First-principles data

Task: estimate the ωB97X-D3(BJ) result for gaseous Hf(SiH3)(OMe)3 (name: trimethoxo(silyl)hafnium).
Answer: Hf–Si distance 2.730 Å, central atom–ligand distance d(Hf–O) 1.917 Å, O–Hf–O angle 114 degrees and oxygen–hafnium–silicon angle 105 degrees

Q: What does PBE0-D3(BJ) give for gaseous Hf(SiCl3)(NMe2)3?
A: The r(Hf-Si) between the central atom and the ligand is 2.730 Å, the r(Hf-N) between the central atom and the ligand is 2.005 Å, the IAO net atomic charge on the central hafnium atom is 1.17 e and the central-atom Hf charge from Bader charge analysis is 2.27 e.

Task: estimate the ωB97X-D3(BJ) result for gaseous Hf(SiH3)(OMe)3⁻ (doublet, anion of: trimethoxo(silyl)hafnium) (remark: the ion is at best metastable).
Answer: Hf–Si distance 2.788 Å, central atom–ligand distance d(Hf–O) 1.986 Å, smallest angle subtended at hafnium by two bonded oxygen atoms 104 degrees, largest O–Hf–O bond angle 129 degrees, minimum bond angle θ(O–Hf–Si) 88 degrees and ∠(O–Hf–Si)_max 150 degrees